DFT results

When BaAlTaO5 (No. 15) is calculated with DFT-r2SCAN, the r2SCAN gap without the coupling is 4.19 eV.
When Na8SnSb4 (Fd-3m) is calculated with DFT-r2SCAN, the r2SCAN gap without the coupling is 0.51 eV.